Computed values

At the DD-PBE0 level, interstitial H in amorphous In-Ga-Zn oxide (In:Ga:Zn = 10:1:1) (remark: a learned potential made the glass; the activation energy is too high, to judge by measurements) shows a std. dev. over samples of the long-range hopping barrier from the deepest site, charge +1 of 0.15 eV.